Task: estimate the DFT (r2SCAN) result for a cubic Sc3AlO(111) slab (Pm-3m, No. 221).
Answer: surface formation energy 1.4 J/m2

Task: estimate the r2SCAN+rVV10 result for a cubic Sn4TeS3(211) slab (Pm-3m, No. 221).
Answer: surface formation energy 0.2 J/m2

Q: What does DFT (r2SCAN) give for the (201) surface of ScNi4S2 (P42/mnm) (no spin)?
A: The surface formation energy is 1.2 J/m2.

Task: estimate the DFT (r2SCAN) result for the (100) surface of La8Ir5Cu (I-4).
Answer: surface formation energy 0.9 J/m2

Q: What does DFT (r2SCAN) give for a monoclinic Sr2CoPd2Si(20-1) slab (C2/m, No. 12)?
A: The surface formation energy is 0.5 J/m2.

Task: estimate the DFT (r2SCAN) result for the (110) surface of TiTaMn6 (Fm-3m).
Answer: surface formation energy 2.2 J/m2

Task: estimate the DFT (r2SCAN) result for a monoclinic Nd(CO3)2(11-1) slab (C2/c, No. 15).
Answer: surface formation energy 0.3 J/m2

Task: estimate the r2SCAN+rVV10 result for a monoclinic C36N2S5(100) slab (C2, No. 5).
Answer: surface formation energy 0.2 J/m2

Task: estimate the DFT (r2SCAN) result for a tetragonal Ti6CrFe5N2(001) slab (P4mm, No. 99).
Answer: surface formation energy 1.8 J/m2

Q: What does DFT (r2SCAN) give for a hexagonal dicalcium silicide(11-21) slab (P-62m, No. 189) (remark: may be polar)?
A: The surface formation energy is 0.8 J/m2.

Q: What does DFT (r2SCAN) give for an orthorhombic Zn2CrN3(100) slab (Cmc21, No. 36)?
A: The surface formation energy is 1.2 J/m2.

Task: estimate the DFT (r2SCAN) result for a hexagonal Cr2CN(10-10) slab (P63/mmc, No. 194).
Answer: surface formation energy 1.8 J/m2